DFT results

## CrTa2O5N in P1
HSE06 results
calculated band gap: 3.14 eV

## BiAsTeSe2 in R3m
HSE06 results
calculated band gap: 0.69 eV

## tetragonal Zn2OSe in I-42d, #122
HSE06 results
calculated band gap: 1.83 eV

## monoclinic Cm2OS2 in P21/c, #14
r²SCAN results
calculated band gap: 2.63 eV

## Sc2MgAu4Sn in R-3m
r²SCAN results
calculated band gap: 0.00 eV

## triclinic C10H21NO7Zn in P-1, #2
HSE06 results
calculated band gap: 6.58 eV

## MgWF6 in R-3
HSE06 results
calculated band gap: 2.11 eV

## tetragonal SrCaRh2Ge2 (strontium calcium rhodium germanide) in P4mm, #99
r²SCAN results
calculated band gap: 0.00 eV

## Ba3ZnNb2O9 in P-3m1
GW (G0W0@r2SCAN) results
calculated band gap: 4.67 eV

## orthorhombic Na2SrBr4 (sodium strontium bromide) in Imma, #74
HSE06 results
calculated band gap: 5.48 eV

## monoclinic NO2BF4 in P21/c, #14
HSE06 results
calculated band gap: 5.94 eV

## russellite bismuth tungstate
GW (G0W0@r2SCAN) results
calculated band gap: 3.73 eV

## o-thulium manganite
HSE06 results
remark: 4f levels left out
calculated band gap: 1.94 eV

## orthorhombic silver selenate in Fddd, #70
HSE06 results
calculated band gap: 2.19 eV

## trigonal Rb3CmV2O8 in P-3m1, #164
HSE06 results
calculated band gap: 4.60 eV

## monoclinic CaMgAsO4F in C2/c, #15
HSE06 results
calculated band gap: 6.32 eV